Computed values

[r2SCAN] Hf3NiGe3 (C2/m): net magnetic moment μ = 0.00 μB/atom
[r²SCAN+rVV10] HfZr4N4 (I4/m): net magnetic moment μ = 0.00 μB/atom
[r2SCAN] RbGe3As3 (Pnma): net magnetic moment μ = 0.00 μB/atom
[r²SCAN+rVV10] Hg2CdTe2S (Cc): net magnetic moment μ = 0.00 μB/atom
[r2SCAN] SmCu4Ag (F-43m) (remark: 4f moments left out): net magnetic moment μ = 0.00 μB/atom
[PBEsol] LiPt3B (P-62m): net magnetic moment μ = 0.00 μB/atom
[r2SCAN] Cu33Ag7 (P1): net magnetic moment μ = 0.00 μB/atom
[r²SCANh] Ag4MnIr3(SO4)8 (P-1): net magnetic moment μ = 0.12 μB/atom
[PBE0] Zr7TiV16O56 (R-3): net magnetic moment μ = 0.00 μB/atom
[r²SCAN+rVV10] K3SbSe3 (P213): net magnetic moment μ = 0.00 μB/atom
[r2SCAN] Sc2Hf3BN4 (C2/m): net magnetic moment μ = 0.00 μB/atom
[r²SCAN+rVV10] Mg4SiS6 (Cc): net magnetic moment μ = 0.00 μB/atom
[r2SCAN] LiSc16Co24Ir7 (C2/m): net magnetic moment μ = 0.00 μB/atom
[HSE06] Bi2MgO6 (P42/mnm): net magnetic moment μ = 0.00 μB/atom
[r2SCAN] Y2HfN (Immm): net magnetic moment μ = 0.00 μB/atom
[r²SCAN+U] Zn2V4O9 (C2/c) (remark: the magnetic order is undecided): net magnetic moment μ = 0.00 μB/atom